DFT results

Crystal & Case & Method & Remark & Initial-state O 1s binding energy relative to the average for oxygen in the defect-free film [eV] & Initial-state O 1s core-level binding energy shift relative to the same atom in the defect-free structure [eV] \\
\hline
amorphous InGaZnO$_4$ with a low mass density of 5.24 g cm⁻³ & O atom (bonded to 1 In and 2 Zn; to 1 In and 3 Zn without the defect; 3.22 Å from the defect) at interstitial H (charge -1; as a hydroxyl; nearest metals Zn at 2.4 Å, Zn at 2.4 Å, Ga at 2.7 Å, In at 3.0 Å and Zn at 3.4 Å) & r²SCAN & not checked against measurements; a learned potential made the glass; metals trap two of the electrons, and in HSE06 such forms are almost never as stable as charge +1; includes a lasting rearrangement of the glass; without the cell's charged background, about 0.2 eV higher per unit of positive charge; with the core hole its sign may differ & -0.87 & -1.00 \\